Calculated properties

Crystal & Space group & System & Theory & Mean atomic volume [A^3/atom] \\
\hline
CrSi2-type WAl2 & P6222 & - & r²SCAN & 15.2 \\
Ba2MnCoO6 & P4/mmm & - & GGA-PBE & 12.4 \\
tetragonal WMoGeSi$_3$ & P4mm & biaxial ε$_∥$ = +2.4%, (001) plane & GGA-PBE & 14.6 \\
Sc4In3N7 & R3m & - & WC & 11.9 \\